When MoO2Cl2 adsorbed on hydroxylated rutile SnO2(110), with 4.7 terminal OH and 4.7 bridging OH per nm² (1.29 nm² cell) is calculated with r2SCAN+rVV10 (remark: sensitive to the slab's thickness), the d(Mo_ads–O_surf), shortest is 2.19 Å, the d(O_ads–H_surf), shortest is 1.54 Å, the d(Cl_ads–H_surf), shortest is 2.38 Å, the maximum relative elongation of the molecule's Mo–Cl bonds on adsorption is 6 % and the net QTAIM (Bader) charge of the adsorbed species is -0.12 e.

We ran r2SCAN+rVV10 on MoOCl4 adsorbed on aminated m-HfO₂(001) with 3.8 bridging NH₂/nm² and 3.8 bridging OH/nm² (cell footprint 1.06 nm²) (remark: the slab has a lower form) and found that its d(Mo_ads–O_surf), shortest is 1.93 Å, its d(Cl_ads–Hf_surf), shortest is 2.76 Å, its d(Cl_ads–H_surf), shortest is 2.22 Å, its maximum relative elongation of the molecule's Mo–Cl bonds on adsorption is 11 % and its net QTAIM (Bader) charge of the adsorbed species is -0.32 e.

When MoO2Cl2 adsorbed on a full inhibitor layer of aniline (bound by aniline + OH* → C6H6N* + H2O; 3.6 per nm²) on OH-terminated wz-CoO(0001), 5.7 bridge-bonded OH per nm², a model for cobalt's native oxide (cell footprint 1.40 nm²) is calculated with r2SCAN+rVV10, the d(Mo_ads–O_surf), shortest is 2.04 Å, the d(O_ads–Co_surf), shortest is 1.90 Å, the height of the precursor Mo atom above the topmost heavy atom of the undisturbed layer is -2.5 Å and the net QTAIM (Bader) charge of the adsorbed species is -0.31 e.

We ran r2SCAN+rVV10 on MoCl5 adsorbed on Si(100)-(2×1), with one OH and one H on each dimer, and every OH on the same side of the row (1.18 nm² cell) (remark: a lower, reacted state exists; includes a surface proton's move) and found that its d(Mo_ads–O_surf), shortest is 1.83 Å, its d(Cl_ads–H_surf), shortest is 1.81 Å and its maximum relative elongation of the molecule's Mo–Cl bonds on adsorption is 14 %.

When MoCl5 adsorbed on low-cristobalite SiO₂(101) carrying 4.9 surface-bound OCH₃ species per nm² (cell footprint 1.63 nm²) is calculated with r2SCAN+rVV10, the d(Mo_ads–O_surf), shortest is 2.25 Å, the maximum relative elongation of the molecule's Mo–Cl bonds on adsorption is 3 % and the net QTAIM (Bader) charge of the adsorbed species is -0.11 e.

When MoO2Cl2 adsorbed on a full inhibitor layer of bis(dimethylamino)dimethylsilane (bound by SiMe2(NMe2)2 + H* → SiC4H12N* + C2H7N; 2.0 per nm²), less one molecule per cell, on amorphous MoO₃ surface bearing 4.1 OH groups per square nanometer, a model of the native oxide on Mo metal (cell footprint 1.46 nm²) is calculated with r2SCAN+rVV10 (remark: one patch of a glass that a learned potential made), the d(Mo_ads–O_surf), shortest is 2.57 Å, the height of the precursor Mo atom above the topmost heavy atom of the undisturbed layer is -2.1 Å and the net QTAIM (Bader) charge of the adsorbed species is -0.01 e.

We ran r2SCAN+rVV10 on MoOCl4 adsorbed on amorphous InGaZnO4 with 6.9 OH per nm² (1.16 nm² cell) (remark: includes a rearrangement of the surface; one patch of a glass that a learned potential made; the adsorbed molecule has a nearly broken bond; the slab has a lower form) and found that its d(Mo_ads–O_surf), shortest is 1.79 Å, its d(Cl_ads–In_surf), shortest is 2.44 Å, its d(Cl_ads–H_surf), shortest is 2.25 Å, its maximum relative elongation of the molecule's Mo–Cl bonds on adsorption is 26 % and its net QTAIM (Bader) charge of the adsorbed species is -0.48 e.

When MoO2Cl2 adsorbed on a full inhibitor layer of trimethoxy(phenyl)silane (bound by SiPh(OMe)3 + H* → SiC8H11O2* + CH4O; 1.8 per nm²), less one molecule per cell, on amorphous Al₂O₃ film surface with an areal OH density of 7.2/nm² (cell footprint 1.11 nm²) is calculated with r2SCAN+rVV10 (remark: one patch of a glass that a learned potential made; the slab has a lower form), the d(Mo_ads–O_surf), shortest is 2.18 Å, the height of the precursor Mo atom above the topmost heavy atom of the undisturbed layer is -1.2 Å and the net QTAIM (Bader) charge of the adsorbed species is -0.15 e.